Simulation summary

Task: estimate the DFT-LDA result for P_{Se} (site 6 of 7) in ordered Sn0.75Ge0.25S0.25Se1.75 (space group No. 8) (1 in 21) (remark: doubtful: it includes the strain energy of another functional's geometry).
Answer: substitution energy 1.53 eV

Q: What does r2SCAN meta-GGA give for Cl5Cs2FIr (100) (space group No. 107) (10.7 Å film)?
A: The mean distance to the nearest neighbour is 2.501 Å, the distance between the film's outermost nuclei is 10.32 Å and the shortest distance between two atoms is 1.949 Å.

Task: estimate the HSE06 hybrid DFT result for the (100) surface of HfCuSi2 (space group P4/nmm) (7.3 Å film).
Answer: calculated band gap 0.00 eV

Q: What does SG4 give for Ni4P2Sr (space group No. 65)?
A: The density of states within about 0.2 eV of the Fermi level is 0.851 states/eV per atom.

Q: What does mBEEF give for the (100) surface of ScAlGe (space group Cmcm) (7.9 Å film) (remark: doubtful: it includes the strain energy of another functional's geometry)?
A: The surface energy is 1.26 J/m².

Task: estimate the r2SCAN meta-GGA result for V_{O}× (site 1 of 4) in β-B4HgO7 (48-atom cell) (remark: doubtful).
Answer: net spin moment of the cell 0.376 μB and largest spin moment on one atom 0.397 μB

Task: estimate the r2SCAN meta-GGA result for Sc_{La} in Au5La (space group No. 191) (1 in 6).
Answer: density of states within about 0.4 eV of the Fermi level 0.497 states/eV per atom

Q: What does MS-PBEl give for a slab model of the (010) surface of AgCa6Pd5 (about 15 Å thick ({110} on the underlying cubic axes), with Sr for the outermost Ca)?
A: The work function is 2.17 eV.

Q: What does r2SCAN meta-GGA give for SrPdAgGe2 (space group I-4m2)?
A: The density of states within about 0.4 eV of the Fermi level is 0.423 states/eV per atom.

Task: estimate the DFT (PBEsol) result for V_{F}× (site 3 of 4) in F4H5InNO (space group No. 2) (24-atom cell).
Answer: calculated widest gap near the Fermi level 3.836 eV and calculated gap between filled and empty levels 0.000 eV

Task: estimate the PBEsol+D3 result for Mg2STe (space group I-42d).
Answer: elastic constant C44 19.88 GPa, Poisson's ratio (Hill average) 0.375, longitudinal speed of sound in a polycrystal 4.485 km/s, transverse speed of sound in a polycrystal 2.005 km/s and elastic Debye temperature 223.6 K

Task: estimate the optPBE-vdW result for CoMo5Ta6 (001) (space group No. 71) (6.7 Å film).
Answer: magnetic moment 0.09 μB per atom

Q: What does HSEsol give for AlPb2Zr5 (101) (space group No. 140) (9.9 Å film)?
A: The density of states within about 0.2 eV of the Fermi level is 0.747 states/eV per atom.

Q: What does HSE06 hybrid DFT give for a sheet of CrClBr2 (space group C2/m) (2 layers)?
A: The magnetic moment is 0.75 μB per atom.

Q: What does vdW-DF2 give for Al4CoNi4Ti (010) (space group No. 8) (4.1 Å film)?
A: The work function is 4.49 eV.

Task: estimate the HSE06 hybrid DFT result for Fe_{Si} in ilmenite-type MgO3Si (1 in 14) (remark: doubtful).
Answer: calculated widest gap near the Fermi level 3.440 eV
Experimentally, undoped MgO3Si (enstatite, Pbca) has a band gap of 8.8 eV (300 K, normal-incidence specular reflectance).

Q: What does r2SCAN meta-GGA give for a neutral P vacancy (site 2 of 3) in GaAlPSb (space group P3m1) (48-atom cell)?
A: The mean outward shift of the defect site's first shell of neighbours is -0.357 Å and the largest shift of a host atom is 1.047 Å.

Task: estimate the MS2 result for Ru_{W}× in Mo2Ru5W (space group No. 42) (32-atom cell, from the pure elements) (remark: doubtful: it includes the strain energy of another functional's geometry).
Answer: formation energy 0.39 eV

Task: estimate the r2SCAN meta-GGA result for a neutral Si vacancy (site 1 of 2) in a sheet of SiAs2 (48-atom cell, As-rich).
Answer: formation energy 2.39 eV

Task: estimate the HSE06@PBE result for ordered Ge0.5Si0.5O2 (001) (space group No. 14) (9.4 Å film).
Answer: ionization energy 8.47 eV

Task: estimate the r2SCAN meta-GGA result for Co3FeTi6Zn2 (space group No. 107) (remark: doubtful: the cell and its end members may not have kept one structure).
Answer: energy of mixing from Ti3Fe2Zn and Ti3Co2Zn in the P4/mmm structure -83.51 meV/atom

Task: estimate the r2SCAN+SOC result for Ge2IrLaSi (100) (space group No. 107) (8.8 Å film).
Answer: work function 4.17 eV

Task: estimate the r2SCAN+SOC result for Sn_{As} (site 1 of 2) in As3In5N2 (space group No. 44) (1 in 9).
Answer: density of states within about 0.4 eV of the Fermi level 0.095 states/eV per atom

Task: estimate the RS-DDH result for a neutral Se-on-Ge antisite in Mg2GeSe4 (space group I-42m) (35-atom cell).
Answer: calculated widest gap near the Fermi level 2.053 eV and calculated gap between filled and empty levels 2.053 eV
Experiment gives undoped Mg2GeSe4 (orthorhombic, Pnma) a band gap of 2.02 eV (single crystal).

Task: estimate the r2SCAN+D3(BJ)-ATM result for Ba2O2RuSe2 (010) (space group No. 12) (4.0 Å film).
Answer: magnetic moment 0.29 μB per atom

Q: What does PBEsol+DMFT give for the (010) surface of RuAgO4 (space group P-1) (9.6 Å film)?
A: The largest lasting moment of a d shell in the paramagnet is 0.333 μB and the largest instantaneous moment of a d shell is 1.654 μB.

Task: estimate the HISS result for Ag8Au3 (100) (space group No. 12) (13.1 Å film) (remark: doubtful: it includes the strain energy of another functional's geometry).
Answer: surface energy 0.99 J/m²

Q: What does HSE06 hybrid DFT give for Cs_{Ba} in Ba2MnO4 (space group No. 139) (1 in 10) (remark: not the ground state)?
A: The substitution energy is 5.77 eV.

Q: What does HSEsol give for the (10-10) surface of MgSc2SnO6 (space group P-3m1) (8.7 Å film)?
A: The electron affinity is 3.53 eV.

Task: estimate the r2SCAN meta-GGA result for Mo_{Ti} in CoGaNiTi (space group No. 216) (1 in 8).
Answer: density of states within about 0.4 eV of the Fermi level 0.411 states/eV per atom, spin polarisation near the Fermi level -7.58 %, net spin moment of the cell 17.1 μB and largest spin moment on one atom 1.493 μB

Q: What does PET-OMAD-S (machine-learned potential) give for Ag8Al (100) (space group No. 139) (8.5 Å film)?
A: The surface energy is 1.23 J/m².

Task: estimate the rMS-RPBEl result for V_{Mg}× in LaMg2Zn4 (space group No. 139) (28-atom cell, from the pure elements) (remark: doubtful: it includes the strain energy of another functional's geometry).
Answer: formation energy 0.64 eV